With SevenNet-l3i5 (machine-learned potential), we obtain for the point defect Li_Ga[0] in alpha-lithium gallium oxide (28-atom cell, μi = μi(pure element)) an E_form of 3.61 eV.